Relaxed structures from a DFT study of interstitial O at the threading screw (c-type) dislocation in AlN (P63mc)

They can include metastable forms and reference structures, such as a clean host or a free molecule. Learned potentials proposed many of the starting structures, and made any amorphous part.

The defect in the dipole's cell (Al336N336O, charge -2), relaxed in r2SCAN:
673
Lattice="17.0646 -18.8737 2.4891 20.2065 18.8737 -2.4891 0 0 9.9566" pbc="T T T"
N 17.379 11.666 -1.352
N 26.64 11.69 -1.416
N 15.845 14.322 -1.385
N 20.454 11.697 -1.218
N 23.547 11.702 -1.239
N 18.901 14.411 -1.144
N 21.998 14.41 -1.073
Al 14.234 9.875 -1.023
Al 26.67 9.882 -0.866
Al 15.797 12.546 -0.86
Al 15.803 7.217 -0.814
Al 17.351 9.885 -0.771
N 20.435 17.117 -0.849
Al 25.116 7.193 -0.722
Al 20.449 9.896 -0.654
Al 23.557 9.896 -0.684
Al 25.112 12.584 -0.679
Al 18.901 7.192 -0.633
Al 22.007 7.196 -0.599
Al 18.889 12.597 -0.65
Al 21.998 12.594 -0.588
Al 17.317 15.298 -0.591
Al 17.35 4.503 -0.534
Al 23.572 4.5 -0.466
Al 20.455 4.5 -0.432
Al 20.435 15.29 -0.431
N 31.455 2.098 -0.263
Al 18.907 1.81 -0.196
Al 22.014 1.805 -0.17
Al 25.134 1.797 -0.237
Al 28.295 1.608 -0.146
N 4.915 4.51 -0.116
Al 17.328 -0.877 0.125
Al 20.453 -0.88 0.125
Al 1.798 0.89 0.054
Al 4.891 0.886 0.075
Al 35.969 0.889 0.068
Al 32.784 1.01 0.126
N 7.978 4.611 0.098
N 32.856 4.601 0.146
Al 14.132 -0.92 0.219
Al 23.577 -0.877 0.189
Al 7.933 0.927 0.248
N 9.33 2.07 0.172
Al 26.719 -0.908 0.381
N 9.595 7.197 0.412
Al 15.778 -3.574 0.514
N 29.469 0.385 0.457
Al 6.447 3.595 0.476
N 11.069 -4.491 0.607
Al 25.104 -3.581 0.59
N 11.155 4.495 0.597
N 11.152 9.874 0.556
N 29.781 -4.569 0.669
Al 11.059 1.495 0.677
N 29.664 4.505 0.677
Al 12.671 -3.524 0.835
Al 31.345 3.578 0.81
Al 7.974 6.344 0.814
N 12.707 7.191 0.769
Al 26.613 -6.343 0.924
Al 9.443 3.766 0.886
N 28.175 7.213 0.892
N 14.259 9.877 0.878
Al 28.133 -3.738 1.001
N 31.424 -1.966 0.958
Al 29.709 -1.281 0.97
N 26.627 9.891 1.034
N 15.813 12.577 1.036
N 7.974 -4.48 1.055
N 12.869 1.956 1.052
N 14.279 4.546 1.112
N 15.816 7.2 1.086
N 17.361 9.89 1.128
Al 11.13 -6.28 1.183
N 9.555 -1.737 1.22
N 26.557 4.554 1.167
Al 11.115 6.296 1.176
N 25.058 7.22 1.172
N 20.445 9.901 1.247
N 23.531 9.912 1.216
N 25.086 12.605 1.223
Al 9.57 -8.989 1.32
Al 29.742 -6.332 1.272
N 4.895 -4.469 1.337
Al 29.774 6.281 1.265
N 18.898 7.181 1.267
N 21.985 7.194 1.303
Al 12.672 8.988 1.324
N 18.902 12.611 1.251
N 21.992 12.612 1.312
N 17.353 15.322 1.306
N 17.343 4.47 1.365
N 23.522 4.489 1.435
Al 31.311 -3.68 1.534
Al 9.561 -3.619 1.513
N 6.423 -1.771 1.52
N 34.377 -1.73 1.515
N 20.434 4.477 1.469
Al 28.22 8.99 1.474
Al 14.231 11.676 1.459
N 20.447 15.312 1.468
Al 8.013 -6.298 1.553
N 3.34 -1.764 1.645
N 15.767 1.746 1.602
Al 12.701 3.675 1.571
Al 14.236 6.338 1.586
Al 15.789 9 1.622
N 18.87 1.769 1.704
N 21.95 1.772 1.732
N 24.948 1.775 1.659
N 27.798 1.917 1.708
Al 28.118 3.712 1.704
Al 26.638 6.338 1.668
Al 25.095 9.003 1.732
Al 17.34 11.687 1.728
Al 26.647 11.66 1.668
Al 15.778 14.379 1.677
Al 17.336 6.295 1.828
Al 18.893 8.99 1.803
Al 21.995 8.998 1.844
Al 23.545 11.696 1.839
Al 6.46 -3.606 1.909
Al 15.773 3.605 1.935
Al 20.444 6.296 1.936
Al 23.549 6.305 1.895
Al 20.438 11.697 1.858
Al 18.872 14.399 1.931
N 17.313 -0.928 2.02
N 20.439 -0.923 2.027
N 1.8 0.932 1.954
N 4.898 0.933 1.98
N 35.958 0.942 1.964
N 32.752 1.031 2.048
Al 25.098 3.61 2.024
Al 21.987 14.39 2.004
Al 3.345 -3.594 2.056
N 14.104 -0.973 2.139
N 23.558 -0.93 2.097
Al 32.769 -0.872 2.108
N 7.939 0.941 2.112
Al 18.884 3.602 2.105
Al 21.991 3.604 2.134
Al 7.876 -0.886 2.221
Al 10.673 -0.728 2.2
Al 29.178 0.686 2.208
Al 14.136 0.947 2.207
Al 20.422 17.082 2.23
N 18.874 -14.364 2.307
N 18.882 -3.605 2.29
N 21.998 -3.609 2.323
Al 1.777 -0.902 2.339
Al 4.879 -0.908 2.32
N 26.676 -0.948 2.262
Al 35.924 -0.895 2.303
N 15.759 -14.346 2.376
N 15.761 -3.611 2.409
Al 17.316 0.912 2.365
Al 20.42 0.912 2.415
Al 23.484 0.916 2.442
Al 26.411 0.901 2.401
N 10.963 0.988 2.432
N 6.469 3.621 2.382
N 17.323 -11.67 2.498
N 20.43 -11.671 2.481
N 18.88 -8.978 2.525
N 17.327 -6.287 2.507
N 20.437 -6.287 2.464
N 25.111 -3.618 2.493
N 23.523 -11.647 2.611
N 15.776 -8.98 2.63
N 21.985 -8.972 2.568
N 23.551 -6.297 2.572
N 14.215 -11.635 2.667
N 14.213 -6.326 2.699
N 12.643 -3.674 2.74
Al 18.885 -1.777 2.7
Al 22.003 -1.78 2.736
Al 3.344 1.786 2.652
Al 34.386 1.798 2.687
N 9.549 3.69 2.745
N 31.296 3.75 2.712
N 8.02 6.321 2.713
Al 17.31 -15.285 2.833
Al 20.415 -15.291 2.836
N 25.1 -8.999 2.754
N 26.653 -6.332 2.822
Al 15.752 -1.763 2.751
N 29.763 -1.079 2.848
Al 6.427 1.785 2.767
N 12.642 -8.972 2.881
Al 20.441 -4.471 2.947
N 28.196 -3.682 2.898
Al 25.126 -1.778 2.876
Al 14.2 -15.269 2.959
Al 18.873 -12.59 3.018
N 11.067 -11.652 2.978
Al 17.338 -4.471 2.989
Al 23.545 -4.475 3.049
Al 9.488 1.844 3.046
Al 4.901 4.486 2.959
Al 15.771 -12.581 3.105
Al 21.966 -12.585 3.078
Al 17.335 -9.888 3.14
Al 20.428 -9.882 3.113
Al 18.888 -7.176 3.086
Al 21.982 -7.172 3.123
N 11.084 -6.288 3.084
N 11.155 6.269 3.077
Al 23.514 -9.871 3.237
N 9.529 -8.971 3.218
Al 15.797 -7.192 3.201
N 29.777 -6.318 3.171
Al 14.249 -4.53 3.189
Al 31.342 1.993 3.224
Al 7.971 4.518 3.229
Al 32.894 4.562 3.188
N 29.741 6.352 3.163
N 12.706 8.96 3.225
Al 12.677 -12.543 3.344
Al 14.234 -9.869 3.316
Al 25.074 -7.199 3.307
Al 26.612 -4.523 3.331
Al 12.733 -1.952 3.327
Al 28.231 -1.859 3.334
N 9.422 -3.718 3.383
N 31.333 -3.594 3.428
N 28.188 9.012 3.375
N 14.268 11.653 3.357
Al 26.63 -9.885 3.489
Al 12.68 -7.191 3.48
N 7.953 -6.32 3.453
N 12.671 3.518 3.469
N 14.249 6.266 3.481
Al 9.562 7.186 3.483
N 15.811 8.966 3.52
Al 11.118 -9.885 3.616
Al 28.187 -7.2 3.602
N 28.072 3.867 3.552
N 26.588 6.379 3.57
N 25.07 9.02 3.633
Al 11.121 9.877 3.636
N 17.373 11.666 3.624
N 26.63 11.685 3.569
N 15.851 14.343 3.565
Al 11.102 -4.504 3.672
Al 11.071 4.49 3.695
Al 29.766 4.559 3.738
N 17.35 6.265 3.727
N 18.907 8.972 3.702
N 21.992 8.993 3.746
N 23.54 11.713 3.74
Al 9.564 -7.2 3.839
Al 29.743 -4.52 3.75
N 6.424 -3.571 3.819
N 10.965 -1.376 3.802
N 29.614 1.451 3.751
N 15.789 3.561 3.826
N 20.444 6.275 3.836
N 23.529 6.292 3.798
N 20.452 11.697 3.76
N 18.905 14.403 3.834
N 25.078 3.593 3.936
Al 12.662 7.183 3.859
N 22 14.414 3.906
N 3.334 -3.566 3.956
N 32.825 -0.825 4.008
N 18.888 3.573 4.004
N 21.983 3.577 4.034
Al 28.22 7.213 3.961
Al 14.228 9.874 3.957
Al 31.173 -1.773 4.101
N 7.901 -0.868 4.068
N 14.131 0.868 4.122
Al 26.659 9.886 4.116
Al 15.795 12.562 4.108
N 20.451 17.116 4.131
Al 7.961 -4.589 4.171
Al 9.285 -2.052 4.208
N 1.788 -0.872 4.239
N 4.876 -0.873 4.22
N 35.951 -0.864 4.199
N 26.519 0.854 4.246
Al 27.941 2.094 4.195
Al 14.2 4.485 4.166
Al 15.778 7.187 4.164
Al 17.341 9.88 4.205
N 17.313 0.879 4.258
N 20.427 0.883 4.314
N 23.514 0.885 4.343
Al 12.469 1.768 4.283
Al 26.605 4.638 4.31
Al 18.887 7.189 4.344
Al 25.083 7.242 4.263
Al 20.442 9.896 4.325
Al 23.544 9.911 4.297
Al 18.888 12.592 4.328
Al 25.11 12.591 4.3
Al 4.891 -4.496 4.415
Al 17.319 4.493 4.441
Al 21.993 7.202 4.381
Al 21.995 12.599 4.392
Al 17.327 15.288 4.394
Al 20.439 4.501 4.545
Al 23.547 4.509 4.505
Al 20.438 15.29 4.547
N 15.817 -1.817 4.647
N 18.908 -1.804 4.599
N 22.025 -1.806 4.636
Al 34.335 -1.776 4.582
N 3.386 1.815 4.551
Al 15.714 1.804 4.623
N 34.496 1.868 4.572
N 20.426 -15.256 4.737
N 17.316 -15.247 4.733
Al 3.331 -1.801 4.729
Al 6.423 -1.806 4.655
N 6.519 1.809 4.668
N 20.454 -4.49 4.848
N 25.177 -1.809 4.783
Al 18.868 1.81 4.776
Al 21.979 1.816 4.823
Al 25.075 1.824 4.805
N 14.201 -15.219 4.857
N 18.881 -12.568 4.918
N 17.344 -4.496 4.888
N 9.7 1.852 4.903
N 4.941 4.501 4.862
N 15.767 -12.551 5.006
N 21.986 -12.568 4.979
N 17.336 -9.88 5.04
N 20.44 -9.876 5.015
N 18.893 -7.184 4.987
N 22.001 -7.182 5.024
N 23.574 -4.496 4.953
Al 1.817 0.892 5.032
Al 35.998 0.903 5.032
N 31.631 2.173 5.034
Al 17.303 -17.082 5.131
N 23.542 -9.878 5.136
N 15.797 -7.209 5.1
N 14.275 -4.6 5.085
Al 17.361 -0.879 5.093
Al 20.464 -0.879 5.104
Al 4.93 0.883 5.064
N 8.057 4.509 5.12
N 32.938 4.675 5.079
N 12.66 -12.492 5.233
N 14.218 -9.848 5.214
N 25.106 -7.209 5.204
N 26.673 -4.53 5.221
N 12.917 -2.064 5.16
Al 14.314 -0.923 5.244
Al 23.585 -0.877 5.163
Al 8.125 0.92 5.176
Al 32.975 0.987 5.156
N 28.374 -1.811 5.259
Al 18.868 -14.389 5.385
N 26.662 -9.9 5.387
N 12.654 -7.183 5.382
Al 18.903 -3.571 5.37
Al 22.007 -3.571 5.402
Al 26.729 -0.848 5.36
N 9.608 7.183 5.38
Al 15.765 -14.382 5.455
N 11.094 -9.855 5.516
N 28.224 -7.221 5.5
Al 20.444 -6.269 5.543
Al 15.803 -3.589 5.476
Al 6.473 3.578 5.471
N 11.152 9.862 5.534
Al 17.332 -11.687 5.576
Al 20.425 -11.684 5.559
Al 18.888 -8.978 5.603
Al 21.979 -8.972 5.648
Al 17.35 -6.277 5.582
N 11.091 -4.485 5.572
N 29.802 -4.546 5.641
Al 25.113 -3.569 5.584
Al 29.928 1.51 5.558
N 11.179 4.492 5.588
N 29.745 4.556 5.616
Al 14.238 -11.655 5.744
Al 23.511 -11.672 5.698
Al 15.802 -8.989 5.711
N 9.537 -7.181 5.74
Al 23.544 -6.273 5.651
Al 11.184 -1.5 5.656
Al 25.08 -8.991 5.832
Al 14.273 -6.338 5.792
Al 9.578 3.521 5.808
Al 31.457 3.81 5.833
Al 8.014 6.287 5.784
N 12.704 7.177 5.756
Al 26.637 -6.302 5.897
Al 12.804 -3.763 5.87
Al 28.204 -3.606 5.936
N 28.187 7.223 5.864
N 14.26 9.864 5.855
Al 12.681 -8.98 5.959
N 9.372 -1.951 6.021
N 31.389 -1.868 6.016
N 14.269 4.479 6.048
N 26.64 9.912 6.016
N 15.836 12.539 6.007
Al 11.129 -11.657 6.063
Al 11.13 -6.291 6.148
N 7.962 -4.54 6.075
N 28.104 1.949 6.058
N 15.811 7.179 6.059
N 17.366 9.872 6.104
N 12.688 1.736 6.216
N 26.615 4.56 6.207
Al 11.113 6.276 6.166
N 18.903 7.176 6.245
N 25.077 7.221 6.163
N 20.45 9.897 6.226
N 23.539 9.914 6.197
N 18.91 12.601 6.23
N 25.099 12.616 6.2
Al 9.573 -8.981 6.296
Al 29.741 -6.31 6.257
N 4.894 -4.46 6.316
N 17.347 4.473 6.344
Al 29.783 6.3 6.254
N 21.993 7.191 6.282
Al 12.674 8.978 6.303
N 22 12.612 6.292
N 17.366 15.303 6.299
N 20.449 4.474 6.447
N 23.546 4.48 6.407
Al 14.237 11.663 6.43
N 20.458 15.31 6.446
Al 9.54 -3.673 6.54
Al 31.324 -3.651 6.484
N 34.415 -1.761 6.483
N 15.822 1.775 6.526
Al 12.682 3.616 6.504
Al 14.232 6.295 6.54
Al 28.228 9 6.452
Al 8.007 -6.333 6.555
N 3.357 -1.759 6.631
N 6.471 -1.741 6.552
Al 29.879 -1.006 6.56
Al 28.213 3.645 6.628
Al 15.789 8.984 6.595
Al 26.671 11.692 6.645
N 18.903 1.772 6.677
N 22.011 1.774 6.72
N 25.148 1.765 6.696
Al 26.666 6.345 6.676
Al 25.107 9.011 6.715
Al 17.354 11.663 6.706
Al 15.819 14.313 6.673
Al 17.339 6.294 6.806
Al 18.899 8.983 6.781
Al 22.003 8.997 6.824
Al 20.447 11.693 6.837
Al 23.557 11.701 6.818
Al 6.466 -3.599 6.889
N 1.833 0.933 6.931
N 36.022 0.949 6.933
Al 15.782 3.609 6.912
Al 20.451 6.294 6.915
Al 23.56 6.301 6.872
Al 18.888 14.391 6.911
N 17.349 -17.045 7.026
Al 3.349 -3.589 7.039
N 17.358 -0.927 6.999
N 20.466 -0.921 7.005
N 4.946 0.935 6.959
N 33.032 0.964 6.997
Al 25.129 3.617 7.018
Al 22.001 14.391 6.982
N 14.308 -0.94 7.11
N 23.591 -0.928 7.06
Al 32.85 -0.861 7.084
N 30.229 0.648 7.068
N 8.15 0.978 7.096
Al 18.897 3.603 7.081
Al 22.013 3.605 7.12
Al 8.101 -0.943 7.164
Al 11.581 0.712 7.192
Al 14.372 0.886 7.221
Al 20.434 17.081 7.204
N 18.889 -14.364 7.285
N 18.896 -3.604 7.27
N 22.007 -3.604 7.302
Al 1.793 -0.9 7.319
Al 4.917 -0.905 7.303
N 26.764 -0.931 7.264
Al 35.942 -0.89 7.272
Al 17.363 0.914 7.34
N 15.781 -14.341 7.356
N 20.444 -6.289 7.443
N 15.784 -3.614 7.382
N 11.276 -1.003 7.42
Al 20.463 0.915 7.392
Al 23.594 0.918 7.407
Al 26.848 1.017 7.353
N 6.491 3.618 7.366
N 17.333 -11.667 7.476
N 20.442 -11.676 7.46
N 18.887 -8.979 7.504
N 21.993 -8.982 7.548
N 17.337 -6.289 7.483
N 25.119 -3.606 7.48
N 23.547 -11.681 7.594
N 14.235 -11.611 7.643
N 15.784 -8.971 7.61
N 23.554 -6.297 7.551
Al 3.374 1.787 7.627
N 25.101 -9.013 7.729
N 14.23 -6.312 7.693
N 12.7 -3.689 7.731
Al 18.913 -1.774 7.682
Al 22.029 -1.771 7.713
Al 6.501 1.768 7.703
Al 34.475 1.802 7.718
N 9.607 3.675 7.713
N 31.302 3.708 7.653
N 8.033 6.33 7.676
Al 17.327 -15.283 7.815
Al 20.431 -15.292 7.814
N 26.645 -6.362 7.789
N 28.181 -3.762 7.809
Al 15.824 -1.78 7.772
Al 25.156 -1.744 7.847
Al 14.228 -15.26 7.939
N 12.649 -8.96 7.86
Al 20.451 -4.471 7.926
Al 31.39 1.775 7.903
Al 4.913 4.48 7.941
Al 18.881 -12.59 7.997
N 11.089 -11.633 7.967
N 11.089 -6.264 8.049
Al 17.352 -4.475 7.964
Al 23.55 -4.471 8.03
Al 12.76 -1.847 8.04
Al 15.782 -12.574 8.081
Al 21.978 -12.596 8.06
Al 17.341 -9.886 8.121
Al 20.433 -9.886 8.093
Al 18.894 -7.178 8.065
Al 21.987 -7.177 8.102
N 11.159 6.29 8.068
Al 23.523 -9.893 8.213
N 9.536 -8.952 8.198
Al 15.807 -7.187 8.189
N 29.776 -6.338 8.154
Al 14.277 -4.514 8.218
O 29.818 -1.634 8.219
Al 8 4.531 8.158
Al 32.867 4.497 8.214
N 29.726 6.26 8.156
N 12.71 8.97 8.202
Al 12.712 -12.504 8.338
Al 14.243 -9.854 8.298
Al 25.07 -7.215 8.281
Al 26.605 -4.564 8.29
Al 28.122 -2.003 8.347
Al 9.518 1.952 8.297
N 14.273 11.648 8.331
N 7.994 -6.261 8.45
N 31.405 -3.732 8.376
N 9.572 -3.519 8.438
N 12.824 3.719 8.373
N 14.291 6.321 8.441
N 28.192 8.985 8.352
Al 26.631 -9.9 8.464
Al 12.684 -7.18 8.454
Al 9.563 7.188 8.466
N 15.824 8.982 8.495
Al 11.124 -9.87 8.6
Al 28.183 -7.213 8.581
N 28.175 3.441 8.553
N 26.639 6.28 8.565
N 25.09 8.992 8.611
Al 11.119 9.87 8.614
Al 11.172 -4.489 8.67
Al 29.749 -4.534 8.716
Al 29.788 4.411 8.73
Al 11.143 4.505 8.655
N 17.364 6.274 8.709
N 18.914 8.974 8.682
N 21.999 8.988 8.724
Al 9.581 -7.181 8.831
N 6.454 -3.556 8.781
N 11.285 1.371 8.786
N 15.82 3.574 8.822
N 20.455 6.274 8.814
N 23.542 6.278 8.77
Al 12.679 7.197 8.825
N 3.352 -3.565 8.937
N 25.085 3.567 8.907
N 32.861 -0.866 8.957
N 18.909 3.573 8.98
N 22 3.576 9.018
Al 28.233 7.178 8.952
Al 8.04 -4.483 9.13
Al 31.396 -1.976 9.074
N 8.108 -0.862 9.079
N 14.349 0.869 9.067
Al 9.762 -1.768 9.242
N 1.804 -0.874 9.218
N 4.926 -0.872 9.197
N 35.963 -0.868 9.173
N 17.371 0.879 9.238
Al 12.962 2.052 9.197
Al 26.702 4.467 9.242
Al 14.281 4.591 9.165
N 20.454 0.88 9.288
N 23.551 0.867 9.293
N 26.681 0.852 9.275
Al 4.919 -4.485 9.391
N 3.357 1.817 9.525
Al 6.522 -1.798 9.573
N 18.886 -1.802 9.583
N 22.016 -1.805 9.615
Al 34.359 -1.775 9.563
N 6.439 1.826 9.598
N 34.443 1.834 9.617
N 20.44 -15.255 9.714
N 17.329 -15.244 9.716
Al 3.361 -1.799 9.699
N 15.743 -1.802 9.674
N 25.145 -1.815 9.749
Al 15.82 1.81 9.663
N 14.216 -15.225 9.845
N 20.443 -4.489 9.827
N 18.882 -12.564 9.897
N 17.32 -4.488 9.867
N 23.56 -4.502 9.93
N 12.563 -1.85 9.897
N 21.989 -12.574 9.959
N 15.769 -12.546 9.981
N 17.328 -9.871 10.02
N 20.436 -9.876 9.993
N 18.882 -7.179 9.966
N 21.993 -7.184 10.001
Al 17.338 -17.08 10.112
N 23.536 -9.884 10.111
N 15.771 -7.182 10.085
N 14.197 -4.506 10.108
N 12.661 -12.533 10.231
N 14.21 -9.854 10.195
N 25.088 -7.232 10.181
N 26.627 -4.608 10.191
N 28.131 -2.09 10.181
Al 18.889 -3.57 10.347
Al 15.77 -14.374 10.432
Al 18.877 -14.386 10.364
N 26.659 -9.902 10.366
N 12.637 -7.183 10.353
Al 21.999 -3.571 10.379
Al 20.426 -11.684 10.537
N 11.086 -9.879 10.497
N 28.215 -7.234 10.482
Al 20.437 -6.268 10.521
Al 17.33 -11.681 10.555
Al 18.883 -8.975 10.582
Al 21.976 -8.973 10.624
Al 17.337 -6.27 10.564
Al 23.537 -6.278 10.627
Al 14.231 -11.667 10.728
Al 23.515 -11.676 10.668
Al 15.787 -8.977 10.69
N 9.54 -7.183 10.727
Al 25.071 -9.003 10.81
Al 14.23 -6.289 10.765
Al 12.672 -8.983 10.938
Al 11.113 -11.698 11.038
N 17.324 -17.052 12.012
